First-principles data

Y4C7 in P21/c, no. 14, (001) surface, Y-terminated, with 2 C beneath, from the bulk band edges by HSE06 => E_vac − E_VBM 3.27 eV
ZnSc2Se4 in Fd-3m, (100) surface, ending in half a plane of Zn over Sc2Se4, from the bulk band edges by HSE06 => E_vac − E_VBM 6.15 eV
Sr2Cu2CoO2S2 in I4/mmm, no. 139, (101) surface, CoO-terminated, with S beneath, from the bulk band edges by r2SCAN => E_vac − E_VBM 4.67 eV
Cu2ZnSnS4 in I-42m, no. 121, (101) surface, terminated by a half layer of Zn, with S beneath, from the bulk band edges by HSE06 => E_vac − E_VBM 5.70 eV; vs experiment: Cu2ZnSnS4 (I-4): ionisation energy = 5.28 eV (single crystal, XPS)
Ba2In2O5 in Pmm2, no. 25, (100) surface, Ba2O2-terminated, with In2O3 beneath, from the bulk band edges by HSE06 => E_vac − E_VBM 3.04 eV
Ag2TiO3 in C2/c, no. 15, (31-1) surface, terminated by a half layer of O, with a half layer of O and Ag beneath, from the bulk band edges by HSE06 => E_vac − E_VBM 6.92 eV
BaLaCuS3 in Pnma, (101) surface, ending in Cu over S and S, from the bulk band edges by r2SCAN => E_vac − E_VBM 4.50 eV
normal spinel Mg2TiO4 in Fd-3m, (110) surface, ending in half a plane of MgO2 over MgTiO2, from the bulk band edges by HSE06 => E_vac − E_VBM 8.10 eV
BaGe(AsO4)2 in C2/m, no. 12, (100) surface, O-terminated, with O and As beneath, from the bulk band edges by HSE06 => E_vac − E_VBM 10.01 eV
B1 RbF, (110) surface, RbF-terminated, with RbF beneath, from the bulk band edges by HSE06 => E_vac − E_VBM 7.28 eV
wurtzite MgSe, (21-30) surface, MgSe-terminated, with MgSe beneath, from the bulk band edges by HSE06 => E_vac − E_VBM 6.89 eV
langasite-type Ba3Zn3(TeO6)(PO4)2, (10-10) surface, O-terminated, with Ba beneath, from the bulk band edges by HSE06 => E_vac − E_VBM 6.57 eV